DFT results

Au14ZnIn (P4/mmm), neutral In interstitial, 32-atom cell; PBEsol; D(E) averaged from about 0.4 eV below to about 0.4 eV above E<sub>F</sub>: 0.292 states/eV per atom
Zr<sub>4</sub>Au<sub>3</sub>In (P4/mmm); PBEsol; D(E) averaged from about 0.4 eV below to about 0.4 eV above E<sub>F</sub>: 0.924 states/eV per atom
Ni<sub>2</sub>AgIn (P-6m2); HISS; D(E) averaged from about 0.4 eV below to about 0.4 eV above E<sub>F</sub>: 0.401 states/eV per atom
NbW<sub>5</sub>Mo<sub>2</sub> (I4/mmm), neutral vacant W site (VW) (next to 8 W), 32-site supercell; LDA; D(E) averaged from about 0.4 eV below to about 0.4 eV above E<sub>F</sub>: 0.538 states/eV per atom
PtTe (R-3m), Mg substituting for Pt (MgPt), 12.5% Mg-doped; optB88-vdW; D(E) averaged from about 0.4 eV below to about 0.4 eV above E<sub>F</sub>: 0.510 states/eV per atom
SrCaAuSi<sub>3</sub> (Fmmm), neutral Ca-on-Sr antisite defect (CaSr), 24-site supercell; WC; D(E) averaged from about 0.4 eV below to about 0.4 eV above E<sub>F</sub>: 0.239 states/eV per atom
VNi7 (P-6m2); r2SCAN; D(E) averaged from about 0.4 eV below to about 0.4 eV above E<sub>F</sub>: 1.542 states/eV per atom
Zr<sub>4</sub>Ru<sub>7</sub>Ge<sub>6</sub> (Im-3m), neutral Ru-on-Ge antisite defect (RuGe), 34-site supercell; HSE06; D(E) averaged from about 0.4 eV below to about 0.4 eV above E<sub>F</sub>: 0.219 states/eV per atom
Ti<sub>2</sub>AgAl<sub>3</sub> (P3m1), neutral Al-on-Ag antisite defect (AlAg), 24-site supercell; BEEF-vdW; D(E) averaged from about 0.4 eV below to about 0.4 eV above E<sub>F</sub>: 0.723 states/eV per atom
Cu3Si (Pmmn), neutral Cu vacancy (site 2 of 2), 32-atom cell; PBEsol; D(E) averaged from about 0.4 eV below to about 0.4 eV above E<sub>F</sub>: 0.279 states/eV per atom
V<sub>5</sub>P<sub>3</sub> (P6<sub>3</sub>/mcm), neutral vanadium self-interstitial, 32-site supercell; r2SCAN; D(E) averaged from about 0.4 eV below to about 0.4 eV above E<sub>F</sub>: 0.752 states/eV per atom
PtTiNb2S8 (P3m1), neutral Pt-on-S antisite (site 5 of 8), 36-atom cell; BEEF-vdW; D(E) averaged from about 0.4 eV below to about 0.4 eV above E<sub>F</sub>: 0.410 states/eV per atom